Calculated properties

| formula | symmetry | functional | remark | Co6HfGe4–Pd6HfGe4 mixing energy (P-6m2 endmembers as reference) [meV/atom] |
|---|---|---|---|---|
| CoPd5HfGe4 | Amm2, no. 38 | DFT (r2SCAN) | doubtful: the cell and its end members may not have kept one structure | 13.69 |